Pt in place of one Al atom 2.4 Å below the Al(111) surface by RPBE on rescaled rev-vdW-DF2 geometries (remark: the same calculation in rev-vdW-DF2 missed its lab check on pure metals) => substitutional formation energy E$_{form}$ (Pt supplied by solid platinum, Al removed to solid aluminum) -1.78 eV